{"formula": "an isolated pair of neutral Mg and Au atoms", "case": "lowest electronic state found, head-on collision, by centre-of-mass energy", "xc": "scalar-relativistic PBE0", "remark": "not checked against measurements", "distance of closest approach at 1 eV [angstrom]": 1.870, "distance of closest approach at 3 eV [angstrom]": 1.755, "distance of closest approach at 10 eV [angstrom]": 1.547, "distance of closest approach at 30 eV [angstrom]": 1.308, "distance of closest approach at 100 eV [angstrom]": 1.036, "distance of closest approach at 300 eV [angstrom]": 0.789}
{"formula": "neutral Mo atom interacting with a neutral Ru atom in vacuum", "case": "lowest state found, impact parameter b = 0, vs. E_cm", "xc": "scalar-relativistic ωB97M-V", "remark": "not checked against measurements", "distance of closest approach at 1 eV [angstrom]": 1.652, "distance of closest approach at 3 eV [angstrom]": 1.598, "distance of closest approach at 10 eV [angstrom]": 1.483, "distance of closest approach at 30 eV [angstrom]": 1.326, "distance of closest approach at 100 eV [angstrom]": 1.111, "distance of closest approach at 300 eV [angstrom]": 0.903}
{"formula": "neutral Co atom interacting with a neutral Re atom in vacuum", "case": "lowest state found, impact parameter b = 0, vs. E_cm", "xc": "scalar-relativistic LDA", "remark": "not checked against measurements; lacks spin-orbit coupling, which matters here", "distance of closest approach at 1 eV [angstrom]": 1.576, "distance of closest approach at 3 eV [angstrom]": 1.524, "distance of closest approach at 10 eV [angstrom]": 1.408, "distance of closest approach at 30 eV [angstrom]": 1.252, "distance of closest approach at 100 eV [angstrom]": 1.046}
{"formula": "neutral Cl atom interacting with a neutral Lu atom in vacuum", "case": "lowest state found, impact parameter b = 0, vs. E_cm", "xc": "scalar-relativistic CCSD(T)", "remark": "not checked against measurements; less sure, as one determinant describes the pair poorly", "distance of closest approach at 100 eV [angstrom]": 1.056}